Computed values

Calculations on Hf0.5Zr0.5O2 in the polar orthorhombic phase (space group Pca2_1, No. 29) with uncompensated V_O on 1.56% of O sites ((111) film at +2% biaxial strain, one quasi-random Hf16Zr16O63 cell) with r2SCAN+rVV10 (remark: not checked against measurements) yield a lattice constant a of 5.298 Å, a lattice constant b of 5.082 Å and a lattice constant c of 5.089 Å.